Computed values

BaAuZn in P6₃/mmc was studied in r2SCAN, where its ε″ (interband, 0.5 eV) equals 30, its ε″ (interband, 0.75 eV) equals 26, its ε″ (interband, 1 eV) equals 34, its ε″ (interband, 1.25 eV) equals 23, its ε″ (interband, 1.5 eV) equals 15 and its ε″ (interband, 2 eV) equals 12. Within r2SCAN, MnPt₃Zn in C2/c is found to have a cell volume per atom of 15 Å³/atom. Within r2SCAN+rVV10, SrAuScTe₃ in P2₁/m is found to have a modulus of rigidity (G) of 18.1 GPa, an elastic modulus of 47.5 GPa, a Poisson's ratio ν of 0.31, a density of 6.85 g cm⁻³, a bulk modulus B of 41.5 GPa and a universal anisotropy index A^U of 2.5. Within r2SCAN+rVV10, CsRbAgBi in P2₁/m is found to have an effective mass of electrons along the crystallographic b axis of 0.22 m_e, an effective mass mn* for electrons 15° away from the c axis of 0.27 m_e and an effective mass of conduction electrons along a direction inclined 15° to the reciprocal lattice vector a* of 0.29 m_e. Y₂Ni₃Ge₂ in C2/m was studied in r2SCAN, where its absorption cross section per unit volume of a small sphere in water from 400 to 700 nm equals 18 μm²/μm³ and its absorption cross section per unit volume of a small sphere in water from 700 to 1350 nm equals 6.4 μm²/μm³. Y₂Rh₂In in C2/c was studied in r2SCAN, where its unscreened Drude ħω_p equals 2.80 eV, its lowest of the three principal unscreened plasma energies equals 2.19 eV, its lowest plasmon energy ħω_pl equals 12.06 eV, its localized surface plasmon resonance quality factor −ε1/ε2 at 633 nm equals 0.01, its solar-weighted absorptance of an optically thick sample equals 43 % and its daylight transmittance of a 10 nm film equals 26 %. Within r2SCAN, Sc₄GaC₂S in P-6m2 is found to have a L* (CIELAB colour) of 70, a color coordinate a* of -2, a yellowness (b*) of 8 and a metric chroma C*ab of 8. Nb(S₂)(P₂S₆) in Cmce was studied in r2SCAN+rVV10, where its principal EFG component Vzz at the Nb site equals 4.26 ×10²¹ V/m², its asymmetry parameter η of the Nb EFG tensor equals 0.62, its abs(CQ) for Nb equals 33.0 MHz, its position of the highest-frequency peak in the niobium NQR spectrum equals 5.32 MHz, its principal EFG component Vzz at the P site equals -3.04 ×10²¹ V/m² and its asymmetry parameter η of the P EFG tensor equals 0.58.